the gas-phase dissociative ionization e⁻ + InH3(NCMe) → InH3⁺ (as loosely held pieces) + MeCN + 2 e⁻ (NCMe: acetonitrile) was studied in CCSD(T)//ωB97X-D3(BJ) (remark: not checked against measurements), where its thermochemical threshold energy at 0 K equals 10.16 eV.
Within B2GP-PLYP-D3(BJ)//ωB97X-D3(BJ), electron-impact ion-pair formation from gas-phase SiCl2(SH) giving SiCl(SH)⁺ and Cl⁻ (remark: not checked against measurements) is found to have a thermochemical threshold energy at 0 K of 8.28 eV.
Within PBE0-D3(BJ)//ωB97X-D3(BJ), the gas-phase dissociative ionization e⁻ + SnF3 → SnF2 + F⁺ + 2 e⁻ (remark: not checked against measurements) is found to have a thermochemical threshold energy at 0 K of 19.99 eV.
the gas-phase ionizing electron–PH(CF3) collision yielding H + P(CF3)⁺ + 2e with the ion in a rearranged structure was studied in ωB97M-V//ωB97X-D3(BJ) (remark: not checked against measurements), where its thermochemical threshold energy at 0 K equals 11.29 eV.
Within r²SCAN-D4//ωB97X-D3(BJ), the gas-phase ion-pair formation e⁻ + GeMe(OH)3 → GeMe(OH)2⁺ + OH⁻ + e⁻ (remark: not checked against measurements) is found to have a thermochemical threshold energy at 0 K of 9.77 eV.
dissociative electron attachment to gas-phase Si(NH2) giving NH2⁻ and Si was studied in B2GP-PLYP-D3(BJ)//ωB97X-D3(BJ) (remark: not checked against measurements), where its thermochemical threshold energy at 0 K equals 3.69 eV.
the gas-phase dissociative electron attachment e⁻ + RuCp(CO)2 → Ru(CO)2⁻ + Cp was studied in PBE0-D3(BJ)//ωB97X-D3(BJ) (remark: not checked against measurements), where its thermochemical threshold energy at 0 K equals 2.69 eV.
electron-impact ion-pair formation from gas-phase TaHF2 giving TaHF⁺ and F⁻ was studied in CCSD(T)//ωB97X-D3(BJ) (remark: not checked against measurements; a ground state's spin is unsure), where its thermochemical threshold energy at 0 K equals 11.15 eV.
Within PBE0-D3(BJ)//ωB97X-D3(BJ), the gas-phase dissociative ionization e⁻ + W(NtBu)2(NMe2)2 → W(NtBu)(NMe2)2⁺ + NtBu + 2 e⁻ (remark: not checked against measurements) is found to have a thermochemical threshold energy at 0 K of 10.93 eV.
the gas-phase dissociative ionization e⁻ + SiHEt → SiEt⁺ + H + 2 e⁻ was studied in CCSD(T)//ωB97X-D3(BJ) (remark: not checked against measurements), where its thermochemical threshold energy at 0 K equals 10.01 eV.
the gas-phase dissociative electron attachment e⁻ + BMe3(AsH3) → BMe2(AsH3) + CH3⁻ was studied in ωB97M-V//ωB97X-D3(BJ) (remark: not checked against measurements), where its thermochemical threshold energy at 0 K equals 4.06 eV.
Within r²SCAN-D4//ωB97X-D3(BJ), the EI fragmentation pathway CdO + e⁻ → Cd⁺ + O + 2e⁻ (gas phase) (remark: not checked against measurements; the neutral has a lower form) is found to have a thermochemical threshold energy at 0 K of 9.94 eV.
Within PBE0-D3(BJ)//ωB97X-D3(BJ), Cl atom elimination from MoOClBr upon gas-phase electron capture to leave the MoOBr⁻ anion (remark: not checked against measurements; a ground state's spin is unsure) is found to have a thermochemical threshold energy at 0 K of 3.06 eV.
the gas-phase dissociative electron attachment e⁻ + PMe3 → PMe2⁻ + CH3 was studied in ωB97M-V//ωB97X-D3(BJ) (remark: not checked against measurements), where its thermochemical threshold energy at 0 K equals 2.55 eV.
H atom elimination from OCH2CF3 upon gas-phase electron capture to leave the CF3CHO⁻ anion (parent molecule: 2,2,2-trifluoroethoxyl radical) was studied in PBE0-D3(BJ)//ωB97X-D3(BJ) (remark: not checked against measurements), where its thermochemical threshold energy at 0 K equals 0.56 eV.
gas-phase negative ion formation via e⁻ + GeHF3 → GeHF2 + F⁻ was studied in PBE0-D3(BJ)//ωB97X-D3(BJ) (remark: not checked against measurements), where its thermochemical threshold energy at 0 K equals 2.06 eV.
Within CCSD(T)//ωB97X-D3(BJ), the gas-phase ion-pair formation e⁻ + Si(vinyl)Cl3 → Si(vinyl)Cl2⁺ + Cl⁻ + e⁻ (remark: not checked against measurements) is found to have a thermochemical threshold energy at 0 K of 8.33 eV.
Within CCSD(T)//ωB97X-D3(BJ), the gas-phase ion-pair formation e⁻ + GeH3(OiPr) → GeH2(OiPr)⁺ + H⁻ + e⁻ (remark: not checked against measurements) is found to have a thermochemical threshold energy at 0 K of 9.86 eV.
the gas-phase dissociative ionization e⁻ + SiCl3(NMe2) → SiCl2(NMe2) + Cl⁺ + 2 e⁻ was studied in B2GP-PLYP-D3(BJ)//ωB97X-D3(BJ) (remark: not checked against measurements), where its thermochemical threshold energy at 0 K equals 17.54 eV.
the fragmentation of gaseous SnH3(OH) into SnH3 and OH⁻ upon electron capture was studied in CCSD(T)//ωB97X-D3(BJ) (remark: not checked against measurements), where its thermochemical threshold energy at 0 K equals 2.11 eV.
Within r²SCAN-D4//ωB97X-D3(BJ), the gas-phase dissociative electron attachment e⁻ + ZrCl(NH2) → Zr(NH2)⁻ + Cl (remark: not checked against measurements; a ground state's spin is unsure) is found to have a thermochemical threshold energy at 0 K of 4.83 eV.
electron-impact ion-pair formation from gas-phase TiCl3(NH2) giving TiCl2(NH2)⁺ and Cl⁻ was studied in B2GP-PLYP-D3(BJ)//ωB97X-D3(BJ) (remark: not checked against measurements), where its thermochemical threshold energy at 0 K equals 8.54 eV.
Within ωB97M-V//ωB97X-D3(BJ), the P(CF3)2⁺ (isomerized) + CF3 + 2e⁻ channel in electron-impact ionization of gas-phase P(CF3)3 (remark: not checked against measurements) is found to have a thermochemical threshold energy at 0 K of 11.49 eV.
Within r²SCAN-D4//ωB97X-D3(BJ), the gas-phase dissociative ionization e⁻ + RhCp(C2H4) → Rh(C2H4)⁺ + Cp + 2 e⁻ (remark: not checked against measurements) is found to have a thermochemical threshold energy at 0 K of 10.44 eV.
Within ωB97M-V//ωB97X-D3(BJ), the gas-phase ion-pair formation e⁻ + WOF4(NHMe2) → WOF3(NHMe2)⁺ + F⁻ + e⁻ (remark: not checked against measurements) is found to have a thermochemical threshold energy at 0 K of 8.83 eV.
Within ωB97M-V//ωB97X-D3(BJ), the gas-phase dissociative electron attachment e⁻ + HfCpH3 → HfCpH2⁻ + H (remark: not checked against measurements; a ground state's spin is unsure) is found to have a thermochemical threshold energy at 0 K of 3.01 eV.
Within PBE0-D3(BJ)//ωB97X-D3(BJ), the gas-phase dissociative electron attachment e⁻ + AuMe(CO) → Au(CO)⁻ + CH3 (remark: not checked against measurements) is found to have a thermochemical threshold energy at 0 K of 1.88 eV.
Within r²SCAN-D4//ωB97X-D3(BJ), the gas-phase dissociative electron attachment e⁻ + HfCp(NMe2)3 → HfCp(NMe2)2 + NMe2⁻ (remark: not checked against measurements) is found to have a thermochemical threshold energy at 0 K of 3.25 eV.
Within PBE0-D3(BJ)//ωB97X-D3(BJ), the gas-phase ion-pair formation e⁻ + AlH(NEt2) → Al(NEt2)⁺ + H⁻ + e⁻ (remark: not checked against measurements) is found to have a thermochemical threshold energy at 0 K of 8.68 eV.
the gas-phase ion-pair formation e⁻ + SeH(SMe) → Se(SMe)⁺ + H⁻ + e⁻ was studied in ωB97M-V//ωB97X-D3(BJ) (remark: not checked against measurements), where its thermochemical threshold energy at 0 K equals 10.50 eV.
the gas-phase electron-impact dissociative ionization Ir(OH) + e⁻ → OH⁺ + Ir + 2e⁻ was studied in r²SCAN-D4//ωB97X-D3(BJ) (remark: not checked against measurements), where its thermochemical threshold energy at 0 K equals 16.49 eV.
the gas-phase dissociative electron attachment e⁻ + BeBr → Be + Br⁻ was studied in CCSD(T)//ωB97X-D3(BJ) (remark: not checked against measurements), where its thermochemical threshold energy at 0 K equals -0.20 eV.